Computed values

PdCrO2 [R-3m] by r2SCAN+U → density of states at the Fermi energy 0.13 per eV per atom